Simulation summary

* amorphous In-Ga-Zn oxide (In:Ga:Zn = 1:3:2), Zn atom (bonded to 4 O at 1.94 to 2.11 Å), defect-free, quenched sample 2: LAK on r²SCAN geometries (remark: such values missed their lab check; a learned potential made the glass) zinc-67 quadrupolar coupling C_Q 22.3 MHz
* amorphous In-Ga-Zn oxide (In:Ga:Zn = 10:1:1), Zn atom (bonded to 4 O at 1.92 to 2.06 Å), defect-free, quenched sample 2: r²SCAN with semicore states (remark: such values missed their lab check; a learned potential made the glass) zinc-67 quadrupolar coupling C_Q 21.6 MHz
* amorphous mixed oxide of indium, gallium and zinc in the atomic proportions 1:1:4, Zn atom (bonded to 4 O; 3.70 Å from the defect) at an O vacancy (charge +2; the missing O was bonded to 1 In, 1 Ga and 1 Zn; nearest metals Ga at 1.9 Å, In at 2.1 Å, Zn at 2.3 Å, Zn at 3.2 Å and Zn at 3.3 Å): LAK on r²SCAN geometries (remark: such values missed their lab check; a learned potential made the glass; includes a lasting rearrangement of the glass) zinc-67 quadrupolar coupling C_Q 24.1 MHz
* amorphous InGaZnO4 with a low mass density of 4.75 g cm⁻³, Zn atom (bonded to 4 O; 2.77 Å from the defect) at interstitial H (charge -1; as a hydroxyl; nearest metals In at 2.5 Å, Zn at 2.6 Å, In at 2.8 Å, Zn at 2.8 Å and Zn at 2.8 Å): r²SCAN (remark: such values missed their lab check; a learned potential made the glass; metals trap two of the electrons, and in HSE06 such forms are almost never as stable as charge +1; includes a lasting rearrangement of the glass) zinc-67 quadrupolar coupling C_Q -14.2 MHz, asymmetry parameter η of the electric field gradient tensor 0.61
* amorphous In-Ga-Zn oxide (In:Ga:Zn = 4:2:3), Zn atom (bonded to 4 O; 2.49 Å from the defect) at interstitial H (charge -1; as a hydroxyl; nearest metals Zn at 2.5 Å, Zn at 2.5 Å, In at 2.6 Å, In at 2.9 Å and In at 3.0 Å): HSE06 on r²SCAN geometries (remark: such values missed their lab check; a learned potential made the glass; it may ionize in a larger cell; metals trap two of the electrons, and in HSE06 such forms are almost never as stable as charge +1) zinc-67 quadrupolar coupling C_Q 41.8 MHz
* a-InZnO (In:Zn = 1:3), Zn atom (bonded to 5 O; to 4 O without the defect; 2.68 Å from the defect) at interstitial H (charge -1; as a hydroxyl; nearest metals Zn at 2.0 Å, Zn at 2.2 Å, Zn at 2.6 Å, In at 2.6 Å and Zn at 2.7 Å): HSE06 on r²SCAN geometries (remark: such values missed their lab check; a learned potential made the glass; it may ionize in a larger cell; metals trap two of the electrons, and in HSE06 such forms are almost never as stable as charge +1) zinc-67 quadrupolar coupling C_Q -11.0 MHz
* amorphous mixed oxide of indium, gallium and zinc in the atomic proportions 3:1:2, Zn atom (neighbours O at 1.97, 2.02, 2.12 and 2.17 Å; H at 1.71 Å; nearest metal Ga at 2.74 Å; 1.71 Å from the defect) at interstitial H (charge -1; as H on metal; nearest metals Zn at 1.7 Å, Ga at 1.8 Å, In at 2.6 Å, Ga at 3.2 Å and Zn at 3.2 Å): r²SCAN (remark: such values missed their lab check; a learned potential made the glass; usually not the lowest form at this charge) zinc-67 quadrupolar coupling C_Q -11.0 MHz, asymmetry parameter η of the electric field gradient tensor 0.55
* amorphous mixed oxide of indium, gallium and zinc in the atomic proportions 2:1:2, Zn atom (bonded to 4 O; 2.96 Å from the defect) at an O vacancy holding two H (charge +2; as one H on metal and a hydroxyl; the missing O was bonded to 2 In and 2 Zn; nearest metals In at 2.2 Å, In at 2.6 Å, Zn at 2.7 Å, Zn at 3.0 Å and In at 3.8 Å): LAK on r²SCAN geometries (remark: such values missed their lab check; a learned potential made the glass; the structure isn't a minimum in HSE06) zinc-67 quadrupolar coupling C_Q 26.3 MHz
* amorphous mixed oxide of indium, gallium and zinc in the atomic proportions 3:2:1, Zn atom (bonded to 5 O; 2.83 Å from the defect) at interstitial H (charge -1; as H on metal; nearest metals In at 1.7 Å, Zn at 2.8 Å, In at 3.1 Å, Ga at 3.2 Å and Ga at 3.2 Å): LAK on r²SCAN geometries (remark: such values missed their lab check; a learned potential made the glass; usually not the lowest form at this charge) zinc-67 quadrupolar coupling C_Q 19.1 MHz
* amorphous mixed oxide of indium, gallium and zinc in the atomic proportions 1:1:2, Zn atom (bonded to 4 O; 3.89 Å from the defect) at interstitial H (charge -1; as H on metal; nearest metals Ga at 1.6 Å, Zn at 2.1 Å, Ga at 2.6 Å, Zn at 2.7 Å and Ga at 3.1 Å): r²SCAN (remark: such values missed their lab check; a learned potential made the glass; usually not the lowest form at this charge) zinc-67 quadrupolar coupling C_Q 24.6 MHz, asymmetry parameter η of the electric field gradient tensor 0.45
* a-InZnO (In:Zn = 1:1), Zn atom (bonded to 5 O at 2.04 to 2.15 Å), pristine structure from quench run 3: r²SCAN (remark: such values missed their lab check; a learned potential made the glass) zinc-67 quadrupolar coupling C_Q 15.1 MHz, asymmetry parameter η of the electric field gradient tensor 0.17
* amorphous In-Zn oxide (In:Zn = 1:5), Zn atom (bonded to 5 O at 1.98 to 2.21 Å), defect-free, quenched sample 1: r²SCAN with semicore states (remark: such values missed their lab check; a learned potential made the glass; the sign means little, as η is near 1) zinc-67 quadrupolar coupling C_Q -20.5 MHz